DFT results

Crystal & Symmetry & System & Method & Remark & Surface energy per unit area [J/m^2] \\
\hline
MoFe$_{2}$Al (1 1 0) surface & Fm$\bar{3}$m & 8.2 Å thick film & DFT-LDA & not the ground state; doubtful: it includes the strain energy of another functional's geometry & 2.77 \\
ZrCo4P2 & P42/mnm & (001) surface, 3.5 Å film & DFT (PBEsol) & - & 2.58 \\